Simulation summary

Na3LiMn2Br4Cl4 (Pm); r2SCAN; Voigt–Reuss–Hill shear modulus: 11.63 GPa; E_Hill: 29.02 GPa; highest spin moment of any atom: 4.585 μ_B; energy relative to the composition-weighted average of Li2MnBr2Cl2 and Na2MnBr2Cl2 in their Pmm2 forms: 3.437 meV per atom; Poisson's ratio (Voigt–Reuss–Hill average): 0.248; longitudinal wave velocity of the polycrystalline aggregate: 3.380 km/s
Cu2AgPd3 (P4/mmm); r2SCAN; mean density of states in a window of roughly ±0.4 eV centred on E_F: 0.949 states/eV per atom
Ni2Co4Mn (Cm); PBEsol; computed band gap: 0.00 eV
ZnCuMg4 (I422), (100) surface, 9.8 Å film; HSE12s (remark: doubtful: it includes the strain energy of another functional's geometry); surface energy σ: 0.94 J m⁻²
Ga6In2CdZn3Sr3 (C2); SOGGA11 (remark: doubtful: it includes the strain energy of another functional's geometry); formation energy per atom: -0.35 eV atom⁻¹
Bi2In6Co (P-62m), (10-10) surface, 13.8 Å film; r2SCAN; vacuum work function: 4.29 eV
MnK2GeF6 (R-3); CAM-B3LYP; computed largest gap near E_F: 7.185 eV; computed highest occupied to lowest unoccupied eigenvalue gap: 7.185 eV; highest spin moment of any atom: 4.431 μ_B
ordered LaAs0.8Sb0.2 (Immm), Te replacing As (site 1 of 2), 1 in 12; r2SCAN+SOC (remark: doubtful: it includes the strain energy of another functional's geometry); substitution energy: -0.63 eV
Pt9Pd2Sb (P4/mmm), Ag substituting for Pd, 1 in 8; HSE06; mean density of states in a window of roughly ±0.4 eV centred on E_F: 0.799 states/eV per atom
KMnO4 (potassium manganate(VII)) (Pnma); PBEsol; formation energy per atom: -1.57 eV atom⁻¹; vs measured: formation enthalpy = -192.9 kcal/mol (291 K)
CuKCl2, (11-20) film, about 10 Å thick (on the ordered crystal's own axes), with Cs for the outermost K; PBEsol; conduction band minimum below the vacuum level: 1.82 eV
Sc3SeS2 (Immm), neutral missing Se atom, 30-atom cell, from the pure elements; MACE-MPA-0 (machine-learned potential); formation energy E_f: 3.22 eV